Calculated properties

Ag2YGaGeO6 (No. 5) (P = 1.5 GPa) was studied in HSE06, where its lattice parameter a equals 5.328 Å, its unit-cell edge length b equals 9.291 Å, its lattice constant c equals 6.294 Å, its calculated density equals 5.861 g/cm3, its mean nearest-neighbour (NN) spacing equals 1.979 Å and its shortest Ge–X distance (X in the first shell) equals 1.865 Å. When unstrained MgTiO3 (geikielite, R-3) is measured, the band gap is 3.7 eV. LiNbO3-type MgTiO3 (R3c) (+2.25% uniaxial strain along [1-100], other dimensions held) was studied in HSE06, where its calculated E_g equals 5.13 eV. Within r2SCAN, RbGeCl3 (No. 63) is found to have an average electron effective mass of 0.69 m_0. Within BLYP, CrTi2NbN4 (No. 8) (↑↑↓ spin order) is found to have a N(E) within ~0.4 eV of E_F of 0.476 states/eV per atom, a spin polarization around the Fermi energy of 3.20 % and a largest on-site spin moment of 2.157 μB. Fe4PdMn4 (No. 139) was studied in PBEsol (remark: doubtful), where its N(E) within ~0.2 eV of E_F equals 1.357 states/eV per atom, its spin polarization around the Fermi energy equals -5.86 % and its largest on-site spin moment equals 1.402 μB. Within v2-sregTM, CsUAuTe3 (Cmcm) is found to have a N(E) within ~0.4 eV of E_F of 0.435 states/eV per atom, a spin polarization around the Fermi energy of 95.20 % and a largest on-site spin moment of 2.179 μB. Within HISS, Co5Al7 (No. 38) (strained +3% in shear between [100] and [010]) (remark: doubtful: the cells may be in different spin or electronic states, so their differences needn't come from the stated change) is found to have a N(E) within ~0.4 eV of E_F of 0.224 states/eV per atom, a spin polarization around the Fermi energy of -13.38 % and a largest on-site spin moment of 1.616 μB. Within r2SCAN, Co3AgCu2 (No. 156) is found to have a formation energy of 0.21 eV/atom. Within PBEsol, Sc6WO12 (No. 148) (uniaxial [1-100] strain of +2%, laterally clamped) (remark: doubtful) is found to have an average electron effective mass of 4.17 m_0. BaC2 (No. 15) was studied in PET-OMAD-S (machine-learned potential), where its volume per atom equals 22.7 Å^3/atom. Within HSE06, Ga5Al2Sb7 (No. 119) (-2.4% [001] uniaxial strain) is found to have a calculated E_g of 0.96 eV. Within rev-vdW-DF2, HfPd5Al4 (No. 123) (remark: doubtful: it includes the strain energy of another functional's geometry) is found to have a formation energy of -0.83 eV/atom. K2NaLaF6 (No. 87) was studied in HSE06, where its average electron effective mass equals 0.56 m_0. Within GLLB-SC, Ba2Cl3Br (P-3m1) is found to have a hole conductivity effective mass (directional harmonic mean) of 1.244 m_0. BaCuSO (Pmmm) (+1.5% uniaxial strain along [001], other dimensions held) was studied in PBEsol+DMFT, where its max. long-lived d moment (PM state) equals 0.010 μB, its maximum instantaneous local moment of a d shell equals 0.358 μB and its quasiparticle mass enhancement factor m*/m_b equals 1.001. Within HSE06, L11 PtCu (No. 166) is found to have a N(E) within ~0.2 eV of E_F of 0.270 states/eV per atom and a mean Fermi velocity ⟨v_F⟩ of 11.23 10⁵ m/s.